Computed values

HSE06 with spin-orbit coupling where it matters, at 300 K run on beta-strontium orthosilicate finished: density-of-states mass of the electrons in HSE06 = 0.43 mₑ
r2SCAN run on Mn5Co (Cmmm) finished: energy of formation = -0.1 eV/atom
a search for surface states (r²SCAN) run on calcite-type InBO3 (R-3c), face: (1 0 4), atoms: as cut finished: calculated gap at the face = 2.57 eV
r²SCAN+rVV10 run on Tl₃SiTe₃ (P1̄) finished: energy of formation = -0.3 eV/atom
r2SCAN run on NaAlP₂S₆ (Fdd2) finished: energy of formation = -0.8 eV/atom
r2SCAN run on ZnMn₂S₄ (Fd3̄m) finished: largest atomic moment = 3.83 μB, magnetisation = 0.72 T, size of the spin polarisation at Fermi level = 100 %, lead of parallel spins over the best other order = 9 meV per magnetic atom
r2SCAN run on Ni2HfSb (P63/mmc) finished: volume = 16 Å³/atom
r2SCAN run on Sc₂NS (P6₃/mmc) finished: shear modulus = 109 GPa, Young's modulus = 262 GPa